Zn4Ta2O9 (#165) by r²SCAN -> bulk modulus 178 GPa